First-principles data

(Zn, W)-codoped w-AlN with Zn on 12.5% and W on 4.17% of cation sites, stress-free, one quasi-random Al40Zn6W2N48 cell | r²SCAN | ε_11^S (static, ⊥ c) 8.97 | static dielectric constant along c at fixed strain 11.14
fully strained (unrelaxed in-plane) epitaxial W layer on V(110), 2 monolayers | r2SCAN+rVV10 (remark: the slab's magnetism may be an artefact) | work function 5.24 eV | nearest-neighbor distance from the first layer to substrate V 2.70 Å | average Bader charge of the first-layer atoms -0.24 e | absolute Hirshfeld spin moment per atom of the top layer 0.00 Bohr magnetons | d-band center of the top layer relative to the Fermi level -0.03 eV
atomic S on the H-terminated Si(111) surface, with every outermost Si atom capped by one H, coverage 0.87 per nm², reacted: SH (with H from the surface, on Si) | HSE06-D3//r2SCAN+rVV10 (remark: not checked against measurements; other products may be lower) | reactive chemisorption energy, gas-phase reference (negative = exothermic) -3.89 eV
amorphous Ga-Zn-O with Ga:Zn = 1:5, O atom (bonded to 1 Ga and 3 Zn at 1.92 to 2.15 Å), defect-free, quenched sample 1 | HSE06 on r2SCAN geometries (remark: such values missed their lab check; a learned potential made the glass) | nuclear quadrupole coupling constant C_Q of ¹⁷O -2.44 MHz
a-InGaZnO4 (cooling rate 3 K/ps), O atom (of a hydroxyl; neighbours Zn at 2.01 Å (which has 4 O), In at 2.28 Å (6 O), In at 2.30 Å (5 O); H at 0.987 Å; 0.99 Å from the defect) at interstitial H (charge +1; as a hydroxyl; nearest metals Zn at 2.4 Å, In at 2.6 Å, In at 2.7 Å, Zn at 2.9 Å and Zn at 3.0 Å) | r²SCAN (remark: not checked against measurements; a learned potential made the glass; without the cell's charged background, about 0.2 eV higher per unit of positive charge; with the core hole its sign may differ) | initial-state O 1s core-level binding energy shift relative to the O average in the defect-free film 1.25 eV | O 1s binding energy shift in the initial-state approximation, relative to the same atom without the defect 1.49 eV
layered hexagonal (held flat) AlN with Zn on 12.5% of the cation sites and Si on 12.5% of the cation sites, stress-free, one quasi-random Al36Zn6Si6N48 cell | r²SCAN (remark: not checked against measurements) | a-axis length 3.289 Å | lattice constant c 4.189 Å
gaseous Zr(OtBu)2, name: bis(tert-butoxo)zirconium | ωB97M-V without VV10//ωB97X-D3(BJ) (remark: spin-contaminated) | magnitude of the dipole moment 2.09 D
Al6Re [Cmcm], Re_Al-V_Al pair | RPBE (remark: not checked against measurements) | pair binding energy (energy cost of separating the pair) for Al vacancy and Re on Al's site -0.01 eV
amorphous SiO2 surface with an OH density of 4.1 nm⁻², bis(ethylbenzene)molybdenum adsorbed on a full inhibitor layer of acetic acid (bound by AcOH + OH* → C2H3O2* + H2O; 3.4 per nm²), 1.45 nm² cell, gas at 10 Pa | transition-state theory on optB88-vdW//r2SCAN+rVV10 (remark: not checked against measurements; one patch of a glass that a learned potential made; the slab has a lower form; with estimated vibrations) | log10(θ) at adsorption-desorption equilibrium for the intact molecule, 250 °C, reactions ignored -6.0
β-Si3N4 [P63/m], B on N's site, 2c (on the threefold axis) N site, neutral, B relaxed off the site, averaged over directions | PBEsol (partly with r2SCAN force constants) + T-matrix and Boltzmann transport (remark: the same calculation in r2SCAN missed its lab check; this method makes the pure crystal's conductivity far too high) | lattice thermal conductivity at 300 K for a defect concentration of 1 × 10¹⁷ cm⁻³ 163 W/(m K) | lattice component of the thermal conductivity at 300 K with 1 × 10¹⁸ defects per cm³ 162 W/(m K) | κ_L at 300 K with 1 × 10¹⁹ defects/cm³ 152 W/(m K) | lattice heat conductivity for 1 × 10²⁰ defects per cubic centimetre at 300 K 107 W/(m K) | lattice thermal conductivity κ_L (300 K, 1e21 defects/cm³) 50.6 W/(m K)
antipolar orthorhombic (Pbca) ZrO2 with Ge on 6.25% of cation sites and uncompensated O vacancies on 3.12% of O sites, stress-free, one quasi-random Zr30Ge2O62 cell | r2SCAN+rVV10 | Q_Bader(Ge), mean 1.36 e | Q_Bader(Zr), mean 2.68 e | Q_Bader(O), mean -1.34 e
gas-phase dissociation SiMe2(SiH3) → SiMe(SiH3) + CH3 | B2GP-PLYP-D3(BJ)//ωB97X-D3(BJ) (remark: not checked against measurements) | bond dissociation energy at 0 K 2.85 eV
gaseous CuMe, name: methylcopper | B2GP-PLYP-D3(BJ)//ωB97X-D3(BJ) (remark: not checked against measurements) | IE_v 8.82 eV | ionization energy (adiabatic) 8.70 eV | electron affinity (vertical) 0.31 eV | EA_ad 0.34 eV | anion vertical electron detachment energy (VEDE) 0.38 eV
gaseous NMe3, name: trimethylamine | ωB97X-D3(BJ) | Hirshfeld charge q(CH3) per group 0.06 e | Hirshfeld atomic charge of N -0.17 e
freestanding (001)-oriented Hf0.5Zr0.5O2 thin film 6 cation layers thick, cut from the ferroelectric orthorhombic Pca2_1 phase, polar axis c, Hf and Zr in alternate planes, 1×2 cell, with 2 × (OH⁻ added on the positive face and H⁺ added on the negative face), doped with 1 Ge for Hf per 53 Å² cell, dopants in the outermost cation layer at the polarization's positive face | one-shot HSE06 on r2SCAN+rVV10 orbitals and geometries (remark: not checked against measurements) | energy to incorporate germanium from rutile-structured GeO2 while expelling monoclinic HfO2 -0.361 eV per Ge
TiN [Fm-3m], free-standing 0.64 nm thick (100) film, 3 atomic layers, with 5.6 H atoms/nm² adsorbed in an ordered layer on the top face | PBEsol on rescaled r2SCAN geometries (remark: not checked against measurements) | E_ads per H atom (vs. ½ H2, negative = exothermic, ZPE excluded) 0.52 eV